{"formula": "Sb4S3Se3", "sg": "Pmn21, orthorhombic", "case": "2D slab, 1 ML", "xc": "r²SCAN+D3(BJ)", "remark": "doubtful", "E_vac − E_VBM [eV]": 5.59}